DFT-PBE gives the LaTiTaO<sub>6</sub>(11-20) surface (P312) (t<sub>film</sub> = 10.5 Å) an ionization potential (IP) of 6.72 eV. DFT-r2SCAN predicts that Cd<sub>In</sub> (next to 3 As and 1 Sb) in In<sub>2</sub>AlAs<sub>2</sub>Sb (P3m1) (x_Cd = 12.5%) has a unit cell dimension a of 4.286 Å, a unit-cell parameter c of 10.73 Å, a ⟨d⟩ from the doped site to its 4 NNs of 2.660 Å and an atomic volume change ΔΩ/Ω<sub>0</sub> of -0.744 %. DFT-PBEsol predicts that half-Heusler MgCuBi has an average volume per atom of 21.2 Å³ per atom. PET-OMat-S (machine-learned potential) gives V<sub>3</sub>Mn<sub>3</sub>Sn<sub>2</sub> (P-6m2) a formation enthalpy of -0.01 eV atom⁻¹.